| formula | symmetry | case | method | remark | result |
|---|---|---|---|---|---|
| NiAgTe | F-43m, #216 | - | LDA | - | DOS near EF (about ±0.2 eV) 0.517 states/eV per atom; Fermi-surface average of vF 5.984 10⁵ m/s; Drude plasma energy ħω_p averaged over directions 5.362 eV; product of resistivity and electron mean free path, averaged over directions 10.88 10⁻¹⁶ Ω m² |
| Sn2SiGe2 | R3m | at 8 GPa | HISS | - | DOS near EF (about ±0.2 eV) 0.069 states/eV per atom |
| Ta3Sb2 | R-3m, #166 | on the lattice of Sc3Sb2 | r2SCAN+SOC | - | DOS near EF (about ±0.2 eV) 0.591 states/eV per atom |
| Ni2CuSn | I4/mmm, #139 | +2% biaxial strain in the (001) plane, other dimensions held | r2SCAN | - | DOS near EF (about ±0.2 eV) 0.585 states/eV per atom; Fermi-surface average of vF 5.145 10⁵ m/s; E_strained − E_unstrained 10.73 meV atom⁻¹; direction-averaged in-plane stress σip (positive for tension) 6.134 GPa |
| MoVS2Se2 | P3m1 | at 2 GPa | rVV10 | - | DOS near EF (about ±0.2 eV) 0.290 states/eV per atom; DOS spin polarization near EF -54.02 %; maximum local spin moment 0.749 Bohr magnetons |
| Ti2VSi3 | Amm2, #38 | at 12 GPa | LDA | - | DOS near EF (about ±0.2 eV) 0.612 states/eV per atom |
| TaTiB4 | P6/mmm, #191 | - | r2SCAN+rVV10 | - | DOS near EF (about ±0.2 eV) 0.222 states/eV per atom; Drude plasma energy ħω_p averaged over directions 7.150 eV; in-plane Drude plasma frequency 7.125 eV; c-axis Drude plasma frequency 7.199 eV; product of resistivity and electron mean free path, averaged over directions 8.555 10⁻¹⁶ Ω m²; in-plane ρλ product 8.656 10⁻¹⁶ Ω m² |
| Ta2MoPd | P4/mmm | - | LDA (VWN) | - | DOS near EF (about ±0.2 eV) 0.835 states/eV per atom; Fermi-surface average of vF 4.210 10⁵ m/s |
| Mg2Si | P4/nmm, #129 | - | LDA | - | DOS near EF (about ±0.2 eV) 0.294 states/eV per atom |
| L12 Pt3Ag | - | - | PBEsol | doubtful | DOS near EF (about ±0.2 eV) 0.915 states/eV per atom |
| Ni2CuAl | I4/mmm | - | LDA | - | DOS near EF (about ±0.2 eV) 0.314 states/eV per atom; Fermi-surface average of vF 6.964 10⁵ m/s |
| TaRh2Ga | P4/mmm, #123 | on the lattice of VRh2Ga | HSE06 | - | DOS near EF (about ±0.2 eV) 0.337 states/eV per atom; Fermi-surface average of vF 8.270 10⁵ m/s |
| AgAuIn2 | P4/mmm, #123 | at 10 GPa | HSE12 | - | DOS near EF (about ±0.2 eV) 0.222 states/eV per atom |
| AgGaSSe | R3m, #160 | - | optB88-vdW | - | DOS near EF (about ±0.2 eV) 0.506 states/eV per atom |
| Sc2SnSb | R-3m | on the lattice of Sc2SnAs | HISS | - | DOS near EF (about ±0.2 eV) 0.266 states/eV per atom; Fermi-surface average of vF 7.842 10⁵ m/s |
| TiRuAs | P-62m, #189 | - | TPSS | - | DOS near EF (about ±0.2 eV) 0.753 states/eV per atom |